Relaxed structures from a DFT study of MoH2Cp2 adsorbed on Mo(321) precovered with 10.8 O per nm²

They can include metastable forms and reference structures, such as a clean host or a free molecule. Learned potentials proposed many of the starting structures, and made any amorphous part.

A slab (C10H12Mo100O18), relaxed in rev-vdW-DF2 with the first 45 atoms held:
140
Lattice="13.6343 0 0 -5.9991 12.2436 0 0 0 25" pbc="T T F"
Mo 0 0 6
Mo 2.363 1.36 6
Mo 4.727 2.721 6
Mo 7.09 4.081 6
Mo 9.453 5.442 6
Mo -1.818 6.802 6
Mo 0.545 8.162 6
Mo 2.909 9.523 6
Mo 5.272 10.883 6
Mo 9.271 0.291 6.841
Mo 11.635 1.652 6.841
Mo 0.364 3.012 6.841
Mo 2.727 4.373 6.841
Mo 5.09 5.733 6.841
Mo 7.453 7.093 6.841
Mo -3.818 8.454 6.841
Mo -1.454 9.814 6.841
Mo 0.909 11.175 6.841
Mo 4.908 0.583 7.683
Mo 7.272 1.943 7.683
Mo 9.635 3.304 7.683
Mo -1.636 4.664 7.683
Mo 0.727 6.025 7.683
Mo 3.09 7.385 7.683
Mo 5.454 8.745 7.683
Mo 7.817 10.106 7.683
Mo -3.454 11.466 7.683
Mo 0.545 0.875 8.525
Mo 2.909 2.235 8.525
Mo 5.272 3.595 8.525
Mo 7.635 4.956 8.525
Mo 9.998 6.316 8.525
Mo -1.272 7.677 8.525
Mo 1.091 9.037 8.525
Mo 3.454 10.397 8.525
Mo 5.817 11.758 8.525
Mo 9.817 1.166 9.366
Mo 12.18 2.526 9.366
Mo 0.909 3.887 9.366
Mo 3.272 5.247 9.366
Mo 5.636 6.608 9.366
Mo 7.999 7.968 9.366
Mo -3.272 9.328 9.366
Mo -0.909 10.689 9.366
Mo 1.454 12.049 9.366
Mo 3.059 0.088 10.225
Mo 5.436 1.449 10.187
Mo 7.809 2.812 10.185
Mo 10.176 4.177 10.182
Mo -1.081 5.532 10.184
Mo 1.274 6.901 10.193
Mo 3.634 8.279 10.188
Mo 6.012 9.639 10.182
Mo -5.286 10.986 10.215
Mo 5.828 4.459 11.044
Mo 8.2 5.842 11.041
Mo 12.378 0.409 11.074
Mo 1.082 1.747 11.097
Mo 3.445 3.113 11.073
Mo -3.084 7.21 11.053
Mo -0.724 8.569 11.059
Mo 1.629 9.926 11.062
Mo 3.995 11.305 11.054
Mo 7.951 0.689 11.916
Mo 10.345 2.05 11.916
Mo -0.932 3.413 11.886
Mo 1.437 4.759 11.948
Mo 3.827 6.113 11.882
Mo 6.184 7.463 11.874
Mo 8.52 8.842 11.922
Mo -2.779 10.199 11.943
Mo -0.401 11.559 11.934
Mo 3.643 0.976 12.749
Mo 6.026 2.341 12.735
Mo 8.403 3.733 12.719
Mo 10.771 5.118 12.695
Mo -0.5 6.485 12.725
Mo 1.862 7.793 12.749
Mo 4.233 9.138 12.653
Mo 6.493 10.516 12.727
Mo -4.818 11.886 12.85
Mo 4.485 12.184 13.507
Mo 3.838 4.023 13.632
Mo 6.282 5.279 13.606
Mo 8.644 6.645 13.632
Mo -2.612 8.024 13.631
Mo -0.322 9.459 13.634
Mo 2.089 10.796 13.604
Mo 12.725 1.269 13.732
Mo 1.461 2.623 13.658
H 5.105 10.297 14.007
O 4.698 1.984 14.219
O 7.087 3.332 14.216
O 9.48 4.746 14.225
O 3.012 8.726 14.239
O 2.342 0.617 14.262
O -1.739 5.99 14.278
O 0.565 7.383 14.26
Mo 6.553 8.184 14.305
Mo 4.062 6.882 14.351
Mo 8.876 9.514 14.411
Mo 8.296 1.474 14.516
Mo 10.621 2.916 14.465
Mo -0.675 4.222 14.464
Mo -2.526 10.97 14.533
Mo 5.872 0.11 14.559
Mo 1.677 5.551 14.562
O 4.871 5.156 15.009
O 0.699 10.575 15.031
O 3.134 11.96 14.99
O 2.473 3.787 15.061
O 7.225 6.448 15.053
O 9.612 7.782 15.085
O -1.714 9.201 15.061
Mo 6.976 11.02 15.463
H -4.84 11.085 15.521
O 6.908 1.049 15.823
C 0.367 2.311 15.758
O 9.255 2.545 15.779
O 2.723 6.493 15.773
O -1.575 11.882 15.845
C 13.077 1.132 15.857
H 1.42 2.121 15.993
C 11.745 1.756 16.056
H 5.471 8.184 16.086
C 11.942 3.191 16.42
C -0.26 3.472 16.426
C 5.931 9.172 16.41
H 4.048 10.424 16.417
H 10.936 1.181 16.501
H -0.16 0.447 16.654
C 5.076 10.283 16.743
H 11.241 3.726 17.065
H 8 8.619 17.132
C 7.193 9.349 17.084
H 0.246 4.074 17.183
C 5.813 11.136 17.586
C 7.125 10.593 17.776
H 5.452 12.068 18.013
H 7.914 11.019 18.392

A slab (C10H12Mo100O18), relaxed in rev-vdW-DF2 with the first 45 atoms held:
140
Lattice="13.6343 0 0 -5.9991 12.2436 0 0 0 25" pbc="T T F"
Mo 0 0 6
Mo 2.363 1.36 6
Mo 4.727 2.721 6
Mo 7.09 4.081 6
Mo 9.453 5.442 6
Mo -1.818 6.802 6
Mo 0.545 8.162 6
Mo 2.909 9.523 6
Mo 5.272 10.883 6
Mo 9.271 0.291 6.841
Mo 11.635 1.652 6.841
Mo 0.364 3.012 6.841
Mo 2.727 4.373 6.841
Mo 5.09 5.733 6.841
Mo 7.453 7.093 6.841
Mo -3.818 8.454 6.841
Mo -1.454 9.814 6.841
Mo 0.909 11.175 6.841
Mo 4.908 0.583 7.683
Mo 7.272 1.943 7.683
Mo 9.635 3.304 7.683
Mo -1.636 4.664 7.683
Mo 0.727 6.025 7.683
Mo 3.09 7.385 7.683
Mo 5.454 8.745 7.683
Mo 7.817 10.106 7.683
Mo -3.454 11.466 7.683
Mo 0.545 0.875 8.525
Mo 2.909 2.235 8.525
Mo 5.272 3.595 8.525
Mo 7.635 4.956 8.525
Mo 9.998 6.316 8.525
Mo -1.272 7.677 8.525
Mo 1.091 9.037 8.525
Mo 3.454 10.397 8.525
Mo 5.817 11.758 8.525
Mo 9.817 1.166 9.366
Mo 12.18 2.526 9.366
Mo 0.909 3.887 9.366
Mo 3.272 5.247 9.366
Mo 5.636 6.608 9.366
Mo 7.999 7.968 9.366
Mo -3.272 9.328 9.366
Mo -0.909 10.689 9.366
Mo 1.454 12.049 9.366
Mo 3.052 0.095 10.221
Mo 5.424 1.45 10.198
Mo 7.802 2.806 10.196
Mo 10.171 4.174 10.182
Mo -1.082 5.533 10.191
Mo 1.279 6.901 10.19
Mo 3.645 8.283 10.193
Mo 6.027 9.636 10.173
Mo -5.277 10.991 10.223
Mo 5.826 4.455 11.043
Mo 8.201 5.827 11.046
Mo -0.72 8.564 11.048
Mo 1.629 9.934 11.048
Mo 12.379 0.415 11.072
Mo 1.079 1.756 11.113
Mo 3.439 3.112 11.082
Mo -3.077 7.207 11.059
Mo 3.996 11.308 11.058
Mo 7.938 0.68 11.923
Mo 10.351 2.05 11.918
Mo -0.941 3.437 11.896
Mo 3.82 6.102 11.9
Mo 6.191 7.447 11.866
Mo 8.527 8.824 11.921
Mo -2.768 10.197 11.929
Mo -0.413 11.565 11.92
Mo 1.431 4.777 11.954
Mo 4.27 9.14 12.621
Mo 8.395 3.703 12.732
Mo 10.785 5.079 12.711
Mo -0.489 6.482 12.726
Mo 1.878 7.831 12.709
Mo 6.505 10.515 12.707
Mo 3.62 1.003 12.782
Mo 6.001 2.334 12.757
Mo -4.812 11.901 12.862
Mo 4.463 12.175 13.486
Mo 1.408 2.783 13.626
Mo 3.876 4.003 13.624
Mo 6.273 5.266 13.604
Mo 8.653 6.603 13.622
Mo -2.608 7.982 13.642
Mo -0.281 9.419 13.622
Mo 2.097 10.776 13.6
Mo 12.762 1.298 13.707
O 7.08 3.302 14.24
O 9.477 4.706 14.233
O -1.79 6.011 14.247
O 0.558 7.516 14.211
O 3.035 8.798 14.197
O 4.72 1.889 14.276
Mo 6.586 8.154 14.32
H 5.407 10.561 14.305
Mo -2.498 10.871 14.325
O 2.47 0.358 14.354
Mo 4.081 6.922 14.356
Mo 8.858 9.447 14.419
Mo 5.904 0.084 14.514
Mo 8.273 1.463 14.545
Mo 10.622 2.875 14.477
Mo 1.64 5.647 14.627
Mo -0.749 4.248 14.683
O 2.456 3.857 15.041
O 4.863 5.172 15.003
O 7.236 6.405 15.046
O 0.689 10.55 15.032
O 3.131 11.945 14.989
O 9.619 7.727 15.093
O -1.686 9.191 15.055
Mo 6.905 10.753 15.538
H -4.907 10.981 15.523
C 0.316 2.09 15.709
C 13.021 0.888 15.784
O 6.837 0.973 15.843
O 9.236 2.491 15.802
O 2.809 6.631 15.767
H 1.381 1.893 15.888
O 0.285 5.458 15.886
C 11.676 1.519 15.959
H 10.861 0.903 16.338
H 5.603 7.949 16.258
C 11.889 2.89 16.507
C -0.33 3.136 16.501
H 4.018 10.124 16.531
H 13.406 0.281 16.636
C 5.955 8.959 16.588
C 5.047 10.041 16.877
H 11.202 3.349 17.218
H 0.201 3.752 17.221
C 7.209 9.228 17.24
H 8.054 8.545 17.299
C 5.743 10.967 17.677
C 7.077 10.495 17.886
H 5.343 11.908 18.046
H 7.844 10.987 18.48

A slab (C10H12Mo100O18), relaxed in rev-vdW-DF2 with the first 45 atoms held:
140
Lattice="13.6343 0 0 -5.9991 12.2436 0 0 0 25" pbc="T T F"
Mo 0 0 6
Mo 2.363 1.36 6
Mo 4.727 2.721 6
Mo 7.09 4.081 6
Mo 9.453 5.442 6
Mo -1.818 6.802 6
Mo 0.545 8.162 6
Mo 2.909 9.523 6
Mo 5.272 10.883 6
Mo 9.271 0.291 6.841
Mo 11.635 1.652 6.841
Mo 0.364 3.012 6.841
Mo 2.727 4.373 6.841
Mo 5.09 5.733 6.841
Mo 7.453 7.093 6.841
Mo -3.818 8.454 6.841
Mo -1.454 9.814 6.841
Mo 0.909 11.175 6.841
Mo 4.908 0.583 7.683
Mo 7.272 1.943 7.683
Mo 9.635 3.304 7.683
Mo -1.636 4.664 7.683
Mo 0.727 6.025 7.683
Mo 3.09 7.385 7.683
Mo 5.454 8.745 7.683
Mo 7.817 10.106 7.683
Mo -3.454 11.466 7.683
Mo 0.545 0.875 8.525
Mo 2.909 2.235 8.525
Mo 5.272 3.595 8.525
Mo 7.635 4.956 8.525
Mo 9.998 6.316 8.525
Mo -1.272 7.677 8.525
Mo 1.091 9.037 8.525
Mo 3.454 10.397 8.525
Mo 5.817 11.758 8.525
Mo 9.817 1.166 9.366
Mo 12.18 2.526 9.366
Mo 0.909 3.887 9.366
Mo 3.272 5.247 9.366
Mo 5.636 6.608 9.366
Mo 7.999 7.968 9.366
Mo -3.272 9.328 9.366
Mo -0.909 10.689 9.366
Mo 1.454 12.049 9.366
Mo 3.059 0.087 10.225
Mo 5.436 1.449 10.187
Mo 7.809 2.812 10.185
Mo 10.175 4.177 10.182
Mo -1.081 5.532 10.185
Mo 1.274 6.9 10.193
Mo 3.634 8.279 10.188
Mo 6.012 9.638 10.182
Mo -5.286 10.986 10.215
Mo 5.829 4.459 11.044
Mo 8.2 5.843 11.041
Mo 12.378 0.409 11.074
Mo 1.082 1.746 11.097
Mo 3.445 3.113 11.073
Mo -3.084 7.21 11.053
Mo -0.724 8.569 11.059
Mo 1.629 9.926 11.062
Mo 3.995 11.305 11.054
Mo 7.951 0.688 11.915
Mo 10.344 2.051 11.916
Mo -0.932 3.413 11.886
Mo 1.437 4.759 11.949
Mo 3.827 6.113 11.881
Mo 6.184 7.463 11.875
Mo 8.52 8.841 11.922
Mo -2.779 10.199 11.943
Mo -0.401 11.559 11.935
Mo 3.643 0.976 12.749
Mo 6.026 2.341 12.735
Mo 8.403 3.733 12.719
Mo 10.771 5.118 12.696
Mo -0.5 6.483 12.726
Mo 1.862 7.792 12.749
Mo 4.233 9.139 12.653
Mo 6.493 10.517 12.727
Mo -4.818 11.886 12.85
Mo 4.485 12.185 13.507
Mo 3.838 4.024 13.632
Mo 6.283 5.28 13.607
Mo 8.643 6.645 13.633
Mo -2.611 8.024 13.631
Mo -0.322 9.459 13.634
Mo 2.088 10.796 13.604
Mo 12.724 1.269 13.731
Mo 1.461 2.624 13.659
H 5.101 10.301 14.003
O 4.698 1.985 14.219
O 7.087 3.332 14.216
O 9.479 4.746 14.226
O 3.011 8.727 14.238
O 2.343 0.618 14.262
O -1.739 5.99 14.28
Mo 4.061 6.882 14.35
O 0.565 7.383 14.26
Mo 6.551 8.185 14.305
Mo 8.877 9.513 14.41
Mo 8.295 1.474 14.515
Mo 10.62 2.914 14.464
Mo -0.675 4.22 14.464
Mo -2.525 10.97 14.533
Mo 5.872 0.11 14.559
Mo 1.677 5.551 14.564
O 4.871 5.156 15.009
O 0.699 10.575 15.031
O 3.133 11.959 14.99
O 2.474 3.788 15.061
O 7.223 6.45 15.054
O 9.613 7.781 15.085
O -1.714 9.201 15.061
Mo 6.983 11.022 15.462
H -4.833 11.086 15.519
O 6.907 1.048 15.823
C 0.366 2.316 15.758
O 9.255 2.543 15.779
O 2.723 6.494 15.774
O -1.575 11.882 15.845
C -0.555 1.134 15.857
H 1.419 2.13 15.995
C 11.746 1.754 16.056
H 5.443 8.207 16.071
C 11.939 3.19 16.42
C -0.264 3.474 16.428
C 5.921 9.184 16.402
H 4.059 10.467 16.439
H 10.939 1.176 16.503
H -0.155 0.451 16.654
C 5.088 10.305 16.754
H 11.236 3.723 17.062
H 7.987 8.59 17.104
C 7.193 9.334 17.065
H 0.239 4.077 17.185
C 5.846 11.137 17.599
C 7.151 10.573 17.769
H 5.505 12.071 18.038
H 7.954 10.981 18.379
